When the reaction Ru(CH2CHCH2)2(cod)* + O* → Ru(cyclo[CCH2CH2CHCHCH2CH2CH])(CH2CHCH2)2* + OH* on Ru(0001) (cod: 1,5-cyclooctadiene) is calculated with harmonic transition-state theory on rev-vdW-DF2 (remark: this method missed its lab check on barriers), the log10 of the forward rate constant in s⁻¹ (200 °C, per site at unit coverages) is -0.5, the log10 of the forward rate constant in s⁻¹ (300 °C, per site at unit coverages) is 1.9, the log10 of the forward rate constant in s⁻¹ (400 °C, per site at unit coverages) is 3.5 and the log10 of the backward rate constant in s⁻¹ (300 °C, per site at unit coverages) is -14.8.
We ran PBE0-D3(BJ)//ωB97X-D3(BJ) on the gas-phase reaction HF + Si(OH)3(Si(OH)3) → SiH(OH)3 + SiF(OH)3 (second reactant: a molecular model of an oxygen vacancy, which is an Si-Si bond; surface modeled: silica) (remark: not checked against measurements) and found that its reaction enthalpy at 298 K is -160.0 kJ/mol.
We ran r2SCAN-D4//ωB97X-D3(BJ) on the gas-phase dissociation RhI4 → RhI3 + I (remark: not checked against measurements; a ground state's spin is unsure) and found that its bond dissociation energy at 0 K is 1.79 eV.
When gaseous Co(C2H5)I(CO)2(NO) is calculated with ωB97M-V//ωB97X-D3(BJ) (remark: spin-contaminated), the ground-state spin multiplicity is 1.